Simulation summary

HSE06@PBE gives a (010) slab of ordered In$_{0.5}$Al$_{0.5}$P$_{0.5}$As$_{0.5}$ [Cc] (12.2 Å thick film) a theoretical band gap of 1.84 eV.
HSE06@PBE gives Cd3ZnTe4 [Amm2] a theoretical band gap of 1.40 eV.
HSE06@PBE gives GeSi2N4 [Cc] a theoretical band gap of 4.73 eV.
DFT (PBE) gives a (11$\bar{2}$0) slab of ordered Mg$_{0.5}$Zn$_{0.5}$S$_{0.5}$Se$_{0.5}$ [P3m1] (10.1 Å thick film) a theoretical band gap of 2.43 eV.
HSEsol gives Si2SbAs3O14 [P3] a theoretical band gap of 4.39 eV.
When bulk Cu2O (Pn-3m) is measured, the band gap is 2.17 eV (300 K, direct). DFT (PBEsol) gives a (111) slab of Cu$_2$O [Pn$\bar{3}$m] (12.1 Å thick film) a theoretical band gap of 0.47 eV.
Experiment gives bulk SiC (2H, P63mc) a band gap of 3.2 eV. optB86b-vdW gives the (100) surface of SiC [Ama2] (7.2 Å film) a theoretical band gap of 0.00 eV.
HSE06@PBE predicts that a (100) slab of AgLi$_2$Sb [Cmcm] (12.1 Å thick film) has a theoretical band gap of 0.73 eV.